DFT results

Calculations on RbTlOsCl6 in C2 with r2SCAN+rVV10 yield a valence-band hole effective mass at an angle of 24° to the reciprocal axis c* of 32 m_e.
With r²SCAN, we obtain for Pu2O3 in Ia-3 a bulk modulus of 125 GPa.
Calculations on monoclinic RbFeInF₆ in C2 with HSE06 yield a theoretical VBM–CBM gap of 2.78 eV.
With r²SCAN, we obtain for tetragonal Ca₂Pd₂Cu₄P₅ in I4/mmm a bare Drude plasma energy of 3.79 eV, a minimum unscreened ħω_p over polarizations of 3.64 eV, a lowest plasmon frequency of 17.24 eV, a solar absorptivity of the opaque material of 54 %, a daylight transmission at 10 nm thickness of 36 % and a bandwidth of hyperbolic dispersion of 0.00 eV.